Within r²SCAN, Fe4GeN5 (space group I-4, no. 82) is found to have a volume of 11.1 Å³ per atom.